Simulation summary

Within PBE+D3(BJ), Sn₄As₃ (space group #166) (remark: doubtful) is found to have a density of states within about 0.2 eV of the Fermi level of 0.356 states/eV per atom.